First-principles data

## Ni3Ga (I4/mmm), +1.5% uniaxial strain along [110]
r2SCAN results
average band velocity magnitude at EF: 1.818 10⁵ m/s
E_strained − E_unstrained: 0.781 meV per atom
uniaxial stress σ (positive in tension): 1.872 GPa

## Eu₂PBr (R3̄m), -1% [112̄0] uniaxial strain
PBEsol results
average band velocity magnitude at EF: 0.500 10⁵ m/s
spin polarisation of the electronic states near the Fermi level: 95.02 %
largest single-site spin moment (m_max): 6.558 μ_B
E_strained − E_unstrained: 0.636 meV per atom
uniaxial stress σ (positive in tension): -0.629 GPa

## I (iodine) (I4/mmm)
vdW-DF3-opt1 results
remark: doubtful
average band velocity magnitude at EF: 13.05 10⁵ m/s

## InPb₂ (I4/mmm)
HSE06 results
remark: doubtful
average band velocity magnitude at EF: 13.32 10⁵ m/s

## Ca2In (I4/mmm)
optB88-vdW results
average band velocity magnitude at EF: 5.225 10⁵ m/s

## Ti₃Sn (Pm3̄m), [110], [001] shear strain component = +1.12%
HISS results
remark: doubtful
average band velocity magnitude at EF: 2.820 10⁵ m/s

## PtCu3 (Pm-3m), +2% biaxial strain in the (110) plane
WC results
remark: doubtful
average band velocity magnitude at EF: 5.130 10⁵ m/s

## LiTaPt₂ (P4/mmm)
WC results
remark: doubtful
average band velocity magnitude at EF: 5.883 10⁵ m/s

## NiAs-type ZrTe (P63/mmc)
vdW-DF3-opt2 results
remark: doubtful
average band velocity magnitude at EF: 3.092 10⁵ m/s

## Ti (titanium) (P6/mmm), +1% strain along the [0001] axis, no transverse cell relaxation
HSE06 results
average band velocity magnitude at EF: 2.319 10⁵ m/s
E_strained − E_unstrained: 1.684 meV per atom
uniaxial stress σ (positive in tension): 3.053 GPa

## NbAu₂ (P6/mmm), (112̄0) biaxial strain, ε = -1.5%
vdW-DF3-opt2 results
remark: doubtful
average band velocity magnitude at EF: 5.692 10⁵ m/s

## Zr2PbB (R-3m), on the lattice of Zr2GaB
HSE06 results
remark: doubtful
average band velocity magnitude at EF: 6.629 10⁵ m/s

## B2 IrAl
GW (G0W0 from PBE) results
remark: doubtful
average band velocity magnitude at EF: 4.154 10⁵ m/s

## L12 Au₃Cu
rMS-RPBEl results
average band velocity magnitude at EF: 8.174 10⁵ m/s

## CrAl2 (P6/mmm)
LDA results
remark: doubtful
average band velocity magnitude at EF: 2.314 10⁵ m/s

## YbPd₂Pt (P4/mmm), (001) biaxial strain, ε = +1.6%
HSE06 results
average band velocity magnitude at EF: 2.355 10⁵ m/s
E_strained − E_unstrained: 3.248 meV per atom
mean biaxial stress (tension positive): 1.853 GPa